Simulation summary

baddeleyite-type HfO2, La_Hf–Sn_Hf complex, charge 0, spin 1/2, about C1 symmetry by r2SCAN on HSE06 geometries -> sum of Hf atomic spin populations -0.02 electrons, sum of La atomic spin populations 0.02 electrons, sum of O atomic spin populations 1.01 electrons, sum of Sn atomic spin populations 0.00 electrons
ordered Hf0.5Zr0.5O2 (Pc, #7), La_Zr–Y_Hf complex, polar orthorhombic phase, Hf and Zr in alternate (001) planes, charge -1, spin 1/2, about C1 symmetry by r2SCAN on HSE06 geometries (remark: this charge is never the stable one) -> sum of Hf atomic spin populations -0.01 electrons, sum of La atomic spin populations 0.03 electrons, sum of O atomic spin populations 0.99 electrons, sum of Y atomic spin populations 0.00 electrons, sum of Zr atomic spin populations -0.02 electrons
cubic Y2O3 (Ia-3), Hf on Y's site next to N on O's site, charge +1, spin 1/2, on the Y site with 6 O at a mean 2.28 Å, about C1 symmetry by HSE -> sum of Hf atomic spin populations -0.02 electrons, sum of N atomic spin populations 0.85 electrons, sum of O atomic spin populations 0.13 electrons, sum of Y atomic spin populations 0.03 electrons